α-cristobalite SiO2(101) with 4.9 single silanols per nm², reaction O-Hf(NEtMe)3* + iPrOH → O-Hf(NEtMe)2(OiPr)* + HNEtMe (co-reactant's ligand exchange; following O-H* + Hf(NEtMe)4 → O-Hf(NEtMe)3* + HNEtMe; the grafted Hf is bonded to one O and one OH of the surface), 1.63 nm² cell / r2SCAN+rVV10 / bond distance of the new Hf-O bond in the product state 1.95 angstrom / bond distance of the new H-O bond in the product state 0.98 angstrom
hydroxylated monoclinic HfO2(-111) with 2.3 terminal and 2.3 bridging OH/nm², reaction O-H* + Hf(MeCp)2Me(OMe) → O-Hf(MeCp)Me(OMe)* + MeCpH (first ligand exchange), periodic surface cell, 1.31 nm² / r2SCAN+rVV10 / bond distance of the new Hf-O bond in the product state 1.90 angstrom